First-principles data

r2SCAN-D4//ωB97X-D3(BJ) gives HfI$_{4}$ + CH$_{3}$CH$_{2}$OH → Hf(CH$_{3}$CH$_{2}$O)I$_{3}$ + HI (gas-phase protonolysis) (remark: the same calculation in ωB97M-V missed its lab check on transition metals' reaction enthalpies) a Δ$_{r}$H(298 K) of -29.4 kJ mol⁻¹.
r2SCAN predicts that silver on the hafnium site in monoclinic hafnium oxide in P2$_{1}$/c, No. 14 has a Bader charge on Ag for defect charge state q = +1 of 1.23 e.
r2SCAN gives monoclinic HfO$_{2}$, space group P21/c, with Mg on 3.12% and Mo on 3.12% of cation sites (σ = 0, single SQS configuration, Hf$_{30}$MgMoO$_{64}$) an ε$_{r}$^S (static, mean) of 18.4, a minimum principal static dielectric constant (clamped, constant strain) of 15.0, an intermediate principal static κ at fixed strain of 19.2 and a largest principal low-frequency dielectric constant, clamped (fixed strain) of 21.1.
DD-RSH-CAM predicts that antimony on the aluminum site in magnesium aluminate spinel in Fd$\bar{3}$m, No. 227 (remark: the host's gap may be too wide) has an E(2+/0) - E$_{VBM}$ of 5.81 eV, an E$_{CBM}$ - E(2+/0) of 3.43 eV, an E(0/2-) - E$_{VBM}$ of 7.48 eV and an E$_{CBM}$ - E(0/2-) of 1.76 eV.
PBEsol gives bromine at an interstitial site in sphalerite (zinc sulfide) (ground-state configuration along the migration path) (remark: not checked against measurements) a ΔV$_{rel}$ (q = +1, E$_{F}$ = E$_{V}$) of 33.3 Å3 and a relaxation volume ΔV$_{rel}$ of the +1 charge state, Fermi energy at the conduction band edge of 42.0 Å3.
HSE06 gives a pair made of calcium on the aluminum site and zirconium on the aluminum site in alpha-alumina (charge -1, spin 1/2, about C3 symmetry, nucleus: O with 3 Al at 1.82 to 1.97 Å and 1 Zr at 2.08 Å, 2.08 Å from the atom with the most spin, mean of 3 alike) a Fermi contact hyperfine coupling a$_{iso}$ of ¹⁷O of 0.78 MHz, an anisotropic ¹⁷O hyperfine coupling constant b (A∥ = a + 2b) of -2.90 MHz, a ∫(ρ↑ − ρ↓) dV over the atom's Voronoi cell of 0.037 electrons and a p contribution to the site's PAW-sphere spin magnetisation of 0.006 electrons.
G0W0@ωB97X-D3(BJ)//ωB97X-D3(BJ) gives gaseous Sn(SiCl3)Cl3 (name: trichloro(trichlorosilyl)tin) (remark: not checked against measurements) a binding energy of occupied level 8, counted from the highest, with levels of like energy grouped of 13.8 eV, a binding energy of occupied level 9, counted from the highest, with levels of like energy grouped of 14.7 eV, a binding energy of occupied level 10, counted from the highest, with levels of like energy grouped of 15.4 eV, a binding energy of occupied level 11, counted from the highest, with levels of like energy grouped of 17.0 eV, a binding energy of occupied level 12, counted from the highest, with levels of like energy grouped of 18.7 eV and a binding energy of occupied level 13, counted from the highest, with levels of like energy grouped of 25.0 eV.
PBEsol predicts that the band of the O-H stretch of hydrogen-bonded OH bonded to Si (one mode per cell) at the reacting site before the step O-HfCl3* + MeNH2 → O-HfCl2(NHMe)* + HCl (earlier: HfCl4 binds at O-H and loses Cl as HCl) on α-cristobalite SiO2(101) with 4.9 single silanols per nm² (1.6 nm² cell) (remark: such values missed their lab check in r2SCAN+rVV10) has a harmonic normal-mode frequency of 3441 1/cm.
ωB97M-V/SMD//B3LYP-D4 predicts that the first transition state in the aqueous cleavage of the B-O bond of B(OH)2-OSi(OH)3 (a cluster model of borosilicate glass) by H3PO4 (no further explicit waters, etchant at 1 mol/L, associative path; at this point: B-O forms and H transfer) has a Wiberg bond order between the central B and the leaving O of 0.63, an IAO net charge q(B) of the central atom of 0.89 e, a q$_{IAO}$(leaving O) of -0.82 e and a Wiberg index for the partially formed B-O bond of 0.63.
HSE06 on r2SCAN geometries gives an O atom (bonded to 3 Ga at 1.83 to 1.89 Å) (the highest in coupling of 3 such) in glassy Ga$_{2}$O$_{3}$ (pristine, quenched model 6) (remark: such values missed their lab check; a learned potential made the glass) a ¹⁷O quadrupolar coupling constant C_Q of 6.88 MHz.
r2SCAN+rVV10 predicts that an antiparallel bilayer of H-WTe2 on ZrS2 sliding from AbC AcA to AbC BaB stacking (stacking listed bottom to top, anions in uppercase, layers strained to a common in-plane lattice constant) (remark: not checked against measurements; rough, as the gap is nearly or fully closed) has a peak interlayer shear stress (out of AbC AcA stacking) of 523 MPa.
r2SCAN gives Cd on W's site in W2C in P-31m a Bader charge on Cd of 0.50 e, a local magnetic moment on Cd of 0 Bohr magnetons, a defect relaxation volume of 4.8 Å3, a shortest cadmium-carbon distance of 2.25 Å and a shortest cadmium-tungsten distance of 2.84 Å.
r2SCAN+rVV10 gives the band of the rock of GeH3 bonded to Ge (2 modes per cell) at the reacting site before the step GeH3* → GeH* + H2(g) (at the two atoms of one dimer (Ge-GeH3 and Ge-H)) on otherwise H-terminated Si(001)-2×1 (2.4 nm² surface cell) (remark: not checked against measurements) an absolute IR intensity A per cell (E-field perpendicular to the surface) of 1.1 km/mol.
G0W0@ωB97X-D3(BJ)//ωB97X-D3(BJ) gives gaseous WO2(OMe)2 (name: dimethoxodioxotungsten) (remark: not checked against measurements) a binding energy of occupied level 7, counted from the highest, with levels of like energy grouped of 13.8 eV, a binding energy of occupied level 8, counted from the highest, with levels of like energy grouped of 16.3 eV, a binding energy of occupied level 9, counted from the highest, with levels of like energy grouped of 16.3 eV, a binding energy of occupied level 10, counted from the highest, with levels of like energy grouped of 16.3 eV, a binding energy of occupied level 11, counted from the highest, with levels of like energy grouped of 16.9 eV and a binding energy of occupied level 12, counted from the highest, with levels of like energy grouped of 22.9 eV.
HSE06 on r2SCAN+rVV10 geometries gives polar orthorhombic (Pca21) Hf0.5Zr0.5O2 with Zn on 3.12% of the cation sites and compensating vacancies on 1.56% of the O sites ((001) film at 0% biaxial strain, one quasi-random Zr16Hf15ZnO63 cell, uniform polarization reversal through the tetragonal structure) (remark: not checked against measurements) a ferroelectric switching barrier of 45.6 meV per formula unit.
TASK on r2SCAN geometries gives 4H-SiC (P63mc) with Ti on 6.25% of the C sites (3.0×10²¹ cm⁻³) (periodic array of neutral dopants, site beside 4 Si (quasi-cubic), at the undoped r2SCAN lattice, site symmetry m, no spin-orbit coupling) (remark: not checked against measurements; the structure may be peculiar to so small a cell; the conduction band edge is ill-defined) an energy shift on doping of the lowest component of the split conduction band minimum of -1.331 eV, a spectral weight of the lowest level of the split conduction band edge of 10 %, a doping-induced energy shift of the second level from the bottom of the split CB edge manifold of -0.218 eV, an unfolded spectral weight of the second-lowest component of the split conduction band minimum of 21 %, a doping-induced shift of the third-lowest sublevel of the split conduction band edge of -0.060 eV and a spectral weight of the third-lowest level into which the conduction band edge splits of 17 %.
PBEsol on HSE06 geometries gives Sc on Si's site in 3C-SiC in F-43m (3C polytype, charge 0, spin 1/2, about C3v symmetry, nucleus: Sc with 4 C at 2.10 to 2.17 Å, part of the defect, 2.17 Å from the atom with the most spin) a ∫(ρ↑ − ρ↓) dV over the atom's Voronoi cell of 0.104 electrons.
TASK on r2SCAN geometries gives Hf-doped GaAs (F-43m, 3.4×10²⁰ cm⁻³, 1.56% of Ga sites substituted) (periodically repeated neutral dopants, lattice constants fixed at the undoped r2SCAN values, no SOC) (remark: not checked against measurements) a cell volume times rms matrix element of the dopant potential between conduction states separated by 0.96 Å⁻¹ and lying 0.43 eV from the band edge of 57 eV Å³.
r2SCAN gives hafnium on the silicon site in zirconium disilicide (ZrSi$_{2}$) in Cmcm, No. 63 (most favorable crystallographically distinct site, rich conditions limited only by the pure elements or spontaneous vacancies, no other intermetallics or compounds included) (remark: not checked against measurements) a dissolution energy of Hf from bulk Hf (Zr-rich) of 0.40 eV and a dissolution energy of Hf from bulk Hf (Si-rich) of 1.20 eV.
HSE06 predicts that a Hf atom (bonded to 7 O at 2.02 to 2.33 Å; 2.1 Å into the amorphous HfO2 from the SiO2/HfO2 interface nearest the channel's lower face) in a stack of HfO$_{2}$/SiO$_{2}$ (La-doped) on Si(001) (remark: one small model of the interface) has a q$_{IAO}$(Hf) in the ground state of 1.47 e.
ωB97M-V//ωB97X-D3(BJ) predicts that the gas-phase dissociative electron attachment e⁻ + NiMe2(cod) → NiMe(cod)⁻ (rearranged) + CH3 (cod: 1,5-cyclooctadiene) (remark: not checked against measurements) has a thermochemical threshold at 0 K of 1.56 eV.
r2SCAN + defect scattering theory gives a pair made of nitrogen at an interstitial site and a silver vacancy in silver (Ag) in Fm$\bar{3}$m, No. 225 a residual resistivity per atomic percent in the dilute limit of 10.2 μΩ cm per at.%.
r2SCAN predicts that an O atom (bonded to 3 In and 1 Zn at 2.06 to 2.18 Å) in amorphous In-Ga-Zn oxide (In:Ga:Zn = 2:1:2) (defect-free, quenched sample 5) (remark: such values missed their lab check; a learned potential made the glass) has a ¹⁷O quadrupolar coupling constant C_Q of -2.05 MHz and a quadrupolar asymmetry parameter η$_{Q}$ of 0.83.
r2SCAN predicts that an O atom (bonded to 2 Ga and 1 Zn at 1.83 to 1.99 Å) in amorphous 1:4:1 indium-gallium-zinc oxide (pristine, quenched model 8) (remark: such values missed their lab check; a learned potential made the glass) has a ¹⁷O quadrupolar coupling constant C_Q of 4.71 MHz and a quadrupolar asymmetry parameter η$_{Q}$ of 0.86.
rev-vdW-DF2 predicts that SiH$_{2}$Cl$_{2}$(ads) on clean Cu(110) (not dissociated, surface concentration 0.93E14 cm-2) (remark: the same calculation in r2SCAN+rVV10 missed its lab check; at best metastable, as a reacted form is lower in r2SCAN+rVV10) has a ΔE$_{ads}$ (negative means binding) of -0.87 eV.
harmonic transition-state theory on RPBE//rev-vdW-DF2 gives the reaction Ti(N(CH3)2)2Cl2* → Ti(CH3NCH2)(N(CH3)2)Cl2* + H* on Si/Ti-terminated C54-TiSi2(131) (axes a < b < c) (remark: the barrier may be too low, as DFT didn't follow the whole path; it probably has a faster way to split) a log10 of the rate constant of the forward reaction in s⁻¹ at 200 °C of 4.7, a log10 of the rate constant of the forward reaction in s⁻¹ at 300 °C of 6.3, a log10 of the rate constant of the forward reaction in s⁻¹ at 400 °C of 7.4, a log10(k$_{rev}$/s⁻¹) at 300 °C, per site at unit coverages of 5.5 and a log10 of the reactive sticking coefficient at 300 °C of -7.8.
r2SCAN predicts that a Zn atom (bonded to 4 O; 2.90 Å from the defect) at interstitial H (charge -1; as H on metal; nearest metals Zn at 1.7 Å, Ga at 1.8 Å, Zn at 2.6 Å, Ga at 2.7 Å and Zn at 2.7 Å) in gallium zinc oxide (amorphous, 1 Ga per 1 Zn) (remark: such values missed their lab check; a learned potential made the glass; usually not the lowest form at this charge) has a ⁶⁷Zn NQCC (C_Q) of 26.3 MHz and a quadrupolar asymmetry parameter η$_{Q}$ of 0.64.
PBEsol on rescaled r2SCAN geometries gives fluorine at an interstitial site in gold (Au) in Fm$\bar{3}$m, No. 225 (p(F$_{2}$) = 1 bar, compound formation neglected) (remark: not checked against measurements) a log10 of the fluorine solubility (atoms per host atom) at 100 °C of -10.1, a log10 of the fluorine solubility (atoms per host atom) at 400 °C of -7.3 and a log10 of the fluorine solubility (atoms per host atom) at 800 °C of -5.9.
HSE06 on r2SCAN geometries gives a Ga atom (bonded to 4 O; 3.09 Å from the defect) at an O vacancy (charge +2; the missing O was bonded to 3 Ga; nearest metals Ga at 2.2 Å, Ga at 2.4 Å, Ga at 2.5 Å, Ga at 2.5 Å and Ga at 2.8 Å) in gallium zinc oxide (amorphous, 5 Ga per 1 Zn) (remark: such values missed their lab check; a learned potential made the glass; includes a lasting rearrangement of the glass) a C_Q(⁷¹Ga) of 14.6 MHz.
rev-vdW-DF2 gives an ordered monolayer of the sulfonic acid C6H6O3S (R-SO3H → RSO3* + H*, R = phenyl, H* on a surface anion) on bare AlN(10$\bar{1}$0) surface (2-molecule cell, 2.59 molecules/nm²) (remark: not checked against measurements) a per-molecule reaction energy ΔE$_{r}$ (from the uncoated surface and gaseous reactant, ΔE$_{r}$ < 0 favorable) of -5.11 eV and an area-normalized reaction energy with respect to the uncoated substrate and the vapor (negative values favorable) of -13.2 eV/nm².
HSE06 on r2SCAN geometries predicts that an O atom (bonded to 3 Zn at 1.89 to 1.91 Å) in amorphous Ga-Zn oxide (Ga:Zn = 1:5) (defect-free, quenched sample 3) (remark: such values missed their lab check; a learned potential made the glass) has a ¹⁷O quadrupolar coupling constant C_Q of 4.92 MHz.
r2SCAN ΔSCF on r2SCAN+rVV10 geometries gives a C atom (in C7H12NOZr; bonded to 3 H and N; one of 2 alike) of the adsorbed product of the step O-Zr(C5H5)(NMe2)2* + H2O → O-Zr(C5H5)(NMe2)(OH)* + HNMe2 (earlier: ZrCp(NMe2)3 binds at O-H and loses NMe2 as HNMe2) on OH-terminated amorphous InGaZnO$_{4}$ (6.9 OH nm⁻²) (at a coverage of 0.86/nm²) (remark: its lab check passed, but had no case like this; one small patch, and a learned potential made the glass; the surface is metastable, as it has a lower form; the product may have lower forms) a C 1s core-level binding energy (CLBE, from the surface's pre-adsorption vacuum level, aligned to one measured peak) of 290.29 eV.